At the r2SCAN+SOC level, ordered In0.5Ga0.5Se (space group P2_1/m) shows an electron effective mass of 0.37 electron masses. According to PBEsol, Rb2HOCl (space group P2_1/m) has an electron effective mass of 0.42 electron masses. According to PBEsol, Ti2FeLiO6 (space group R3) (remark: not the ground state) has an electron effective mass of 3.22 electron masses. According to r2SCAN+SOC, CsBiSTe (space group R3m) has an electron effective mass of 0.19 electron masses. At the BEEF-vdW level, MoMgO4 (space group P2_1/c) shows an electron effective mass of 3.50 electron masses. According to TASK, Sn6SiO8 (space group F-43m) has an electron effective mass of 0.49 electron masses. At the mBEEF level, AlIrRuHf (space group F-43m) (remark: doubtful: the gap is so narrow that the bands may be inverted) shows an electron effective mass of 0.23 electron masses. At the r2SCAN level, Zn6CdSe7 (space group R3m) shows an electron effective mass of 0.12 electron masses. At the TM level, Rb3ClI2 (space group P-3m1) shows an electron effective mass of 0.38 electron masses. At the r2SCAN level, ZnRbP (space group P6_3/mmc) (remark: doubtful) shows an electron effective mass of 0.18 electron masses. At the LDA+U level, Al2Cu2S3O (space group Pm) shows an electron effective mass of 0.30 electron masses. According to LDA, Ba3SiSeS3O (space group R3m) has an electron effective mass of 0.69 electron masses. At the r2SCAN level, Bi2CdBa2 (space group Cmc2_1) shows an electron effective mass of 0.07 electron masses. At the PBEsol level, AuBGeO4 (space group I-4) shows an electron effective mass of 0.36 electron masses. According to rev-vdW-DF2, Hf3SeS5 (space group R3) has an electron effective mass of 0.57 electron masses. According to r2SCAN+D3(BJ)-ATM, WAl2O6 (space group P-31m) has an electron effective mass of 1.72 electron masses.